DFT results

DFT (r2SCAN) predicts that orthorhombic AlInN4Zn3 (space group No. 33) has a ΔEf of -0.37 eV/atom.
r2SCAN+rVV10 gives monoclinic Cu3O5Sn2 (space group No. 14) a ρ of 7.38 g/cm^3, a formation energy ΔEcp relative to the most competing phases of 81 meV per atom, a cohesive energy (E_coh) of 4.61 eV/atom and an electronic density of states at the Fermi level N(EF) of 0.13 per eV per atom.
DFT (r2SCAN) predicts that orthorhombic HgTi5 (space group No. 59) has a volume per atom of 17.7 A^3/atom.
r2SCAN+rVV10 predicts that monoclinic AgAs3Ni3 (space group No. 10) has a ρ of 8.21 g/cm^3, a formation energy ΔEcp relative to the most competing phases of 50 meV per atom, a cohesive energy (E_coh) of 4.09 eV/atom and an electronic density of states at the Fermi level N(EF) of 0.43 per eV per atom.
DFT (r2SCAN) predicts that tetragonal O6ReSr2Ti (space group No. 124) has a ρ of 6.88 g/cm^3 and a cohesive energy (E_coh) of 6.19 eV/atom.
r2SCAN+U gives monoclinic CrMn6O7 (space group No. 12) a ΔEf of -1.92 eV/atom.
DFT (r2SCAN) predicts that Sr4SnO5 (space group I4/mmm) has a ΔEf of -2.36 eV/atom.
DFT (r2SCAN) gives monoclinic AsBO3Se (space group No. 4) a volume per atom of 17.4 A^3/atom.
DFT (r2SCAN) predicts that cubic Ba2O7Ru2 (space group No. 227) has a ΔEf of -1.74 eV/atom.
DFT (r2SCAN) gives trigonal AlNi3Sn (space group No. 164) a net magnetization of 0.00 μB per atom.
r2SCAN+rVV10 gives CuZn2FeTe4 (space group I-42m) a ΔEf of -0.26 eV/atom.
r2SCAN+rVV10 gives trigonal MgSe4V2 (space group No. 164) a ΔEf of -1.03 eV/atom.
DFT (r2SCAN) gives rhombohedral Ba2O6PdTh (space group No. 148) a ΔEf of -2.67 eV/atom.
DFT (r2SCAN) gives trigonal AlGaO4Zn (space group No. 156) a ρ of 5.31 g/cm^3, a formation energy ΔEcp relative to the most competing phases of 109 meV per atom and a cohesive energy (E_coh) of 5.10 eV/atom.
DFT (r2SCAN) gives orthorhombic AlBaNi2 (space group No. 62) a ΔEf of -0.12 eV/atom.
r2SCANh gives rhombohedral AlBe2LiO4 (space group No. 166) a ΔEf of -2.96 eV/atom.
r2SCAN+U predicts that triclinic Cu3NiO5 (space group No. 2) has a largest local moment of 1.61 μ_B, a μ0M of 0.00 T and a magnetic energy difference ΔE = E_other − EFM (lowest-energy other order) of -49.3 meV per magnetic atom.
DFT (r2SCAN) predicts that cubic Fe2Ta (space group No. 227) has a volume per atom of 13.4 A^3/atom.
r2SCAN+rVV10 predicts that monoclinic Bi2CuO6Y (space group No. 10) (spin-restricted) has a ρ of 8.05 g/cm^3 and a cohesive energy (E_coh) of 4.91 eV/atom.
r2SCAN+U gives CoScVO4 (space group Imma) a net magnetization of 0.14 μB per atom.
r2SCAN+rVV10 gives monoclinic CrNbP3 (space group No. 8) a largest local moment of 2.19 μ_B, a μ0M of 0.00 T, a spin polarization ratio at the Fermi energy (absolute value) of 0.00 % and a magnetic energy difference ΔE = E_other − EFM (lowest-energy other order) of -68 meV per magnetic atom.
hybrid DFT (HSE06) gives Mg3TeS2 (space group Cmc21) a theoretical E_gap of 3.76 eV.
r2SCAN+rVV10 gives hexagonal BrClGd (space group No. 186) a ρ of 5.41 g/cm^3, a formation energy ΔEcp relative to the most competing phases of 4 meV per atom and a cohesive energy (E_coh) of 4.56 eV/atom.
DFT (r2SCAN) predicts that L12-ordered CoNi3 has a G of 92 GPa and a Young's modulus of elasticity of 241 GPa.